hydrogen interstitial in melt-quenched amorphous InGaZnO<sub>4</sub> (270 K/ps) (averaged over sites) was studied in DFT-r2SCAN (remark: a learned potential made the glass; not checked against measurements; in r2SCAN it would probably ionise first at some sites), where its E<sub>a</sub>,min of a single metal-to-metal H hop, q = -1 equals 0.83 eV.
an O vacancy holding one H in amorphous Ga-Zn oxide (Ga:Zn = 5:1) (mean over 5 sites with 2 Ga + 1 Zn around the site) was studied in DFT-HSE06 (remark: a learned potential made the glass; not checked against measurements), where its easiest single-hop barrier for conversion of metal-bound hydrogen to hydroxyl, charge state +1 equals 1.43 eV.
Within DFT-HSE06, amorphous indium zinc oxide (In:Zn = 2:1 in atomic ratio) with interstitial hydrogen (averaged over 8 sites with the hydroxyl O coordinated by 2 In and 1 Zn) (remark: a learned potential made the glass; not checked against measurements) is found to have a lowest one-hop O–O proton transfer barrier, q = +1 of 0.66 eV.
Within DD-PBE0, hydrogen interstitial defect in amorphous In-Ga-Zn oxide of metal composition In:Ga:Zn = 3:2:1 (averaged over sites) (remark: a learned potential made the glass; not checked against measurements; only 14 of 32 sites gave a value; in r2SCAN it would probably ionise first at some sites; a larger cell would probably lower r2SCAN's barrier at some sites) is found to have an easiest single-hop barrier for conversion of metal-bound hydrogen to hydroxyl, charge state -1 of 0.96 eV.
Within DD-PBE0, interstitial H in amorphous Ga-Zn oxide (Ga:Zn = 1:5) (mean over sites) (remark: a learned potential made the glass; not checked against measurements) is found to have a lowest one-hop O–O proton transfer barrier, q = +1 of 0.79 eV and an E<sub>a</sub>,min of a single metal-to-metal H hop, q = -1 of 0.84 eV.
interstitial H in amorphous In-Ga-Zn oxide (In:Ga:Zn = 1:4:1) (mean over sites) was studied in DFT-HSE06 (remark: a learned potential made the glass; not checked against measurements; in r2SCAN it would probably ionise first at some sites), where its E<sub>a</sub>,min of a single metal-to-metal H hop, q = -1 equals 0.90 eV.
a V_O+2H complex in a-GaZnO (Ga:Zn = 1:1) (averaged over sites) was studied in DD-PBE0 (remark: a learned potential made the glass; not checked against measurements), where its E<sub>a</sub>,min of a single metal-to-metal H hop, q = 0 equals 1.05 eV, its minimum single-hop activation energy for 2 M–H → H<sub>2</sub> (q = 0) equals 1.51 eV and its lowest single-step barrier from two metal-bound H atoms to one metal-bound H and a hydroxyl in charge state 0 equals 1.63 eV.
Within HISS, a V_O+2H complex in a-InZnO (In:Zn = 1:3) (averaged over sites) (remark: a learned potential made the glass; not checked against measurements; in r2SCAN it would probably ionise first at some sites; a larger cell would probably lower r2SCAN's barrier at most sites) is found to have a minimum single-hop activation energy for 2 M–H → H<sub>2</sub> (q = 0) of 1.46 eV.
Within DFT-HSE06, hydrogen interstitial defect in amorphous In-Ga-Zn oxide of metal composition In:Ga:Zn = 2:1:2 (averaged over 3 sites with the hydroxyl O coordinated by 1 In and 1 Zn) (remark: a learned potential made the glass; not checked against measurements) is found to have a lowest one-hop O–O proton transfer barrier, q = +1 of 0.60 eV.
Within DFT-HSE06, hydrogen interstitial defect in amorphous In-Ga-Zn oxide of metal composition In:Ga:Zn = 1:1:2 (average over 7 sites with 2 Zn around the site) (remark: a learned potential made the glass; not checked against measurements; in r2SCAN it would probably ionise first at some sites) is found to have an E<sub>a</sub>,min of a single metal-to-metal H hop, q = -1 of 0.85 eV.
Within DFT-HSE06, interstitial H in amorphous In-Zn oxide (In:Zn = 5:1) (mean over sites) (remark: a learned potential made the glass; not checked against measurements; in r2SCAN it would probably ionise first at some sites; a larger cell would probably lower r2SCAN's barrier at some sites) is found to have an E<sub>a</sub>,min of a single metal-to-metal H hop, q = -1 of 0.82 eV.
Within HSE06 (relaxed in HSE06), amorphous indium zinc oxide (In:Zn = 1:1 in atomic ratio) with interstitial hydrogen (averaged over sites) (remark: a learned potential made the glass; not checked against measurements; in r2SCAN it would probably ionise first at some sites; a larger cell would probably lower r2SCAN's barrier at some sites) is found to have an E<sub>a</sub>,min of a single metal-to-metal H hop, q = -1 of 0.81 eV.
Within DFT-r2SCAN, an O vacancy occupied by two H in amorphous In-Ga-Zn oxide with In:Ga:Zn = 1:1:4 (averaged over sites) (remark: a learned potential made the glass; not checked against measurements) is found to have a lowest single-step barrier from two metal-bound H atoms to one metal-bound H and a hydroxyl in charge state 0 of 1.51 eV and an E<sub>a</sub>,min of a single metal-to-metal H hop, q = 0 of 0.75 eV.
the H_O defect, a single H in place of O, in a-Ga<sub>2</sub>O<sub>3</sub> (averaged over sites) was studied in HISS (remark: a learned potential made the glass; not checked against measurements), where its easiest single-hop barrier for conversion of metal-bound hydrogen to hydroxyl, charge state +1 equals 1.54 eV and its E<sub>a</sub>,min of a single metal-to-metal H hop, q = +1 equals 1.75 eV.
an O vacancy occupied by two H in amorphous In-Ga-Zn oxide with In:Ga:Zn = 4:1:1 (averaged over sites) was studied in DD-PBE0 (remark: a learned potential made the glass; not checked against measurements; in r2SCAN it would probably ionise first at some sites), where its E<sub>a</sub>,min of a single metal-to-metal H hop, q = 0 equals 0.91 eV.
Within HSE06 (relaxed in HSE06), oxygen vacancy (V_O) in amorphous indium gallium zinc oxide with In:Ga:Zn = 5:1:3 (averaged over sites) (remark: a learned potential made the glass; not checked against measurements) is found to have an E<sub>m</sub>,min for one vacancy hop, q = +2 of 0.66 eV.
interstitial H in amorphous In-Zn oxide (In:Zn = 1:2) (mean over sites) was studied in HISS (remark: a learned potential made the glass; not checked against measurements), where its lowest one-hop O–O proton transfer barrier, q = +1 equals 0.87 eV.
Within HISS, oxygen vacancy (V_O) in amorphous indium gallium zinc oxide with In:Ga:Zn = 3:1:1 (averaged over sites) (remark: a learned potential made the glass; not checked against measurements) is found to have an E<sub>m</sub>,min for one vacancy hop, q = +2 of 0.62 eV.
Within DFT-HSE06, oxygen vacancy (V_O) in amorphous indium gallium zinc oxide with In:Ga:Zn = 2:1:3 (averaged over sites) (remark: a learned potential made the glass; not checked against measurements) is found to have an E<sub>m</sub>,min for one vacancy hop, q = +2 of 0.55 eV.
an O vacancy occupied by two H in amorphous In-Ga-Zn oxide with In:Ga:Zn = 2:3:1 (averaged over sites) was studied in DFT-r2SCAN (remark: a learned potential made the glass; not checked against measurements), where its lowest single-step barrier from two metal-bound H atoms to one metal-bound H and a hydroxyl in charge state 0 equals 1.39 eV.
hydrogen interstitial defect in amorphous In-Ga-Zn oxide of metal composition In:Ga:Zn = 1:3:6 (averaged over sites) was studied in HSE06 (relaxed in HSE06) (remark: a learned potential made the glass; not checked against measurements), where its lowest one-hop O–O proton transfer barrier, q = +1 equals 0.72 eV.
Within DD-PBE0, amorphous gallium zinc oxide (Ga:Zn = 2:1 in atomic ratio) with interstitial hydrogen (averaged over sites) (remark: a learned potential made the glass; not checked against measurements; in r2SCAN it would probably ionise first at some sites) is found to have an E<sub>a</sub>,min of a single metal-to-metal H hop, q = -1 of 0.86 eV.
Within DFT-HSE06, hydrogen interstitial defect in amorphous In-Ga-Zn oxide of metal composition In:Ga:Zn = 1:3:2 (averaged over sites) (remark: a learned potential made the glass; not checked against measurements; in r2SCAN it would probably ionise first at some sites; a larger cell would probably lower r2SCAN's barrier at some sites) is found to have an easiest single-hop barrier for conversion of metal-bound hydrogen to hydroxyl, charge state -1 of 1.10 eV.
Within HISS, V_O in a-In-Ga-O (In:Ga = 1:1) (averaged over sites) (remark: a learned potential made the glass; not checked against measurements) is found to have an E<sub>m</sub>,min for one vacancy hop, q = +2 of 0.84 eV.